DFT results

| crystal | symmetry | system | method | remark | result |
|---|---|---|---|---|---|
| NbO<sub>2</sub> (niobium dioxide) | P2<sub>1</sub>/c, no. 14 | conduction-band electrons | r2SCAN with spin–orbit coupling | The undoped crystal's own electrons and holes change the coefficient by 10 μV/K or more up to 10¹⁸ per cm³ at 300 K, up to 10²⁰ at 600 K and up to 10²⁰ at 900 K, and the second set's often at heavier doping and lower temperature too. Those values hang on the gap, and on giving electrons and holes the same relaxation time. r2SCAN usually makes a gap too narrow. HSE06 gives these bands a gap of 0.99 eV | thermoelectric power (TEP) at 300 K with doping of 1e+18 per cubic centimetre -634 μV K⁻¹; thermoelectric power (TEP) at 300 K with doping of 1e+19 per cubic centimetre -489 μV K⁻¹; thermoelectric power (TEP) at 300 K with doping of 1e+20 per cubic centimetre -292 μV K⁻¹; thermoelectric power (TEP) at 300 K with doping of 1e+21 per cubic centimetre -99 μV K⁻¹ |
| Cu2ZnGeSe4 | I-4 | holes | HSE06 with spin–orbit coupling | - | thermoelectric power (TEP) at 300 K with doping of 1e+18 per cubic centimetre 468 μV K⁻¹; thermoelectric power (TEP) at 300 K with doping of 1e+19 per cubic centimetre 280 μV K⁻¹; thermoelectric power (TEP) at 300 K with doping of 1e+20 per cubic centimetre 131 μV K⁻¹; thermoelectric power (TEP) at 300 K with doping of 1e+21 per cubic centimetre 53 μV K⁻¹ |
| Li<sub>2</sub>PbO<sub>3</sub> (lithium metaplumbate) | C2/c, no. 15 | conduction-band electrons | r2SCAN with spin–orbit coupling | - | thermoelectric power (TEP) at 300 K with doping of 1e+18 per cubic centimetre -378 μV K⁻¹; thermoelectric power (TEP) at 300 K with doping of 1e+19 per cubic centimetre -190 μV K⁻¹; thermoelectric power (TEP) at 300 K with doping of 1e+20 per cubic centimetre -58 μV K⁻¹ |
| AuRbBr<sub>3</sub> | C2/m, no. 12 | conduction-band electrons | r2SCAN with spin–orbit coupling | The undoped crystal's own electrons and holes change the coefficient by 10 μV/K or more up to 10¹⁹ per cm³ at 600 K and up to 10¹⁹ at 900 K, and the second set's often at heavier doping and lower temperature too. Those values hang on the gap, and on giving electrons and holes the same relaxation time. r2SCAN usually makes a gap too narrow. HSE06 gives these bands a gap of 0.76 eV | thermoelectric power (TEP) at 300 K with doping of 1e+18 per cubic centimetre -446 μV K⁻¹; thermoelectric power (TEP) at 300 K with doping of 1e+19 per cubic centimetre -248 μV K⁻¹; thermoelectric power (TEP) at 300 K with doping of 1e+20 per cubic centimetre -69 μV K⁻¹; thermoelectric power (TEP) at 300 K with doping of 1e+21 per cubic centimetre -21 μV K⁻¹ |
| CsCl-type barium telluride | - | conduction-band electrons | HSE06 with spin–orbit coupling | - | thermoelectric power (TEP) at 300 K with doping of 1e+18 per cubic centimetre -447 μV K⁻¹; thermoelectric power (TEP) at 300 K with doping of 1e+19 per cubic centimetre -253 μV K⁻¹; thermoelectric power (TEP) at 300 K with doping of 1e+20 per cubic centimetre -93 μV K⁻¹; thermoelectric power (TEP) at 300 K with doping of 1e+21 per cubic centimetre -36 μV K⁻¹ |
| RuTaP | Pnma, no. 62 | mobile holes (h⁺) | HSE06 with spin–orbit coupling | - | thermoelectric power (TEP) at 300 K with doping of 1e+18 per cubic centimetre -3 μV K⁻¹; thermoelectric power (TEP) at 300 K with doping of 1e+19 per cubic centimetre -2 μV K⁻¹; thermoelectric power (TEP) at 300 K with doping of 1e+20 per cubic centimetre -2 μV K⁻¹; thermoelectric power (TEP) at 300 K with doping of 1e+21 per cubic centimetre 0 μV K⁻¹ |
| rock-salt yttrium arsenide | - | conduction-band electrons | r2SCAN with spin–orbit coupling | The undoped crystal's own electrons and holes change the coefficient by 10 μV/K or more up to 10²⁰ per cm³ at 300 K, up to 10²⁰ at 600 K and up to 10²¹ at 900 K, and the second set's often at heavier doping and lower temperature too. Those values hang on the overlap, and on giving electrons and holes the same relaxation time. r2SCAN can close a real gap. HSE06 gives these bands no gap | thermoelectric power (TEP) at 300 K with doping of 1e+18 per cubic centimetre -10 μV K⁻¹; thermoelectric power (TEP) at 300 K with doping of 1e+19 per cubic centimetre -10 μV K⁻¹; thermoelectric power (TEP) at 300 K with doping of 1e+20 per cubic centimetre -12 μV K⁻¹; thermoelectric power (TEP) at 300 K with doping of 1e+21 per cubic centimetre -15 μV K⁻¹ |
| BaErCuS3 | Cmcm | electrons | HSE06 | - | thermoelectric power (TEP) at 300 K with doping of 1e+18 per cubic centimetre -420 μV K⁻¹; thermoelectric power (TEP) at 300 K with doping of 1e+19 per cubic centimetre -228 μV K⁻¹; thermoelectric power (TEP) at 300 K with doping of 1e+20 per cubic centimetre -78 μV K⁻¹ |
| V<sub>3</sub>RhO<sub>9</sub> | C2/c, no. 15 | mobile holes (h⁺) | HSE06 with spin–orbit coupling | - | thermoelectric power (TEP) at 300 K with doping of 1e+18 per cubic centimetre 718 μV K⁻¹; thermoelectric power (TEP) at 300 K with doping of 1e+19 per cubic centimetre 519 μV K⁻¹; thermoelectric power (TEP) at 300 K with doping of 1e+20 per cubic centimetre 321 μV K⁻¹; thermoelectric power (TEP) at 300 K with doping of 1e+21 per cubic centimetre 123 μV K⁻¹ |
| ZnCa<sub>2</sub>SbN | P4/mmm, no. 123 | mobile holes (h⁺) | r2SCAN with spin–orbit coupling | The undoped crystal's own electrons and holes change the coefficient by 10 μV/K or more up to 10²¹ per cm³ at 300 K, up to 10²¹ at 600 K and up to 10²¹ at 900 K, and the second set's often at heavier doping and lower temperature too. Those values hang on the overlap, and on giving electrons and holes the same relaxation time. r2SCAN can close a real gap. HSE06 gives these bands no gap | thermoelectric power (TEP) at 300 K with doping of 1e+18 per cubic centimetre 15 μV K⁻¹; thermoelectric power (TEP) at 300 K with doping of 1e+19 per cubic centimetre 15 μV K⁻¹; thermoelectric power (TEP) at 300 K with doping of 1e+20 per cubic centimetre 15 μV K⁻¹; thermoelectric power (TEP) at 300 K with doping of 1e+21 per cubic centimetre 13 μV K⁻¹ |
| CdZn3Se4 | P-43m | holes | HSE06 with spin–orbit coupling | - | thermoelectric power (TEP) at 300 K with doping of 1e+18 per cubic centimetre 508 μV K⁻¹; thermoelectric power (TEP) at 300 K with doping of 1e+19 per cubic centimetre 312 μV K⁻¹; thermoelectric power (TEP) at 300 K with doping of 1e+20 per cubic centimetre 138 μV K⁻¹; thermoelectric power (TEP) at 300 K with doping of 1e+21 per cubic centimetre 44 μV K⁻¹ |
| 1T-HfTe2 | P-3m1 | holes | r2SCAN with spin–orbit coupling | The undoped crystal's own electrons and holes change the coefficient by 10 μV/K or more up to 10²⁰ per cm³ at 300 K, up to 10²⁰ at 600 K and up to 10²¹ at 900 K, and the second set's often at heavier doping and lower temperature too. Those values, of which some even have their sign reversed, hang on the overlap, and on giving electrons and holes the same relaxation time. r2SCAN can close a real gap. HSE06 gives these bands no gap | thermoelectric power (TEP) at 300 K with doping of 1e+18 per cubic centimetre -23 μV K⁻¹; thermoelectric power (TEP) at 300 K with doping of 1e+19 per cubic centimetre -23 μV K⁻¹; thermoelectric power (TEP) at 300 K with doping of 1e+20 per cubic centimetre -20 μV K⁻¹; thermoelectric power (TEP) at 300 K with doping of 1e+21 per cubic centimetre 15 μV K⁻¹ |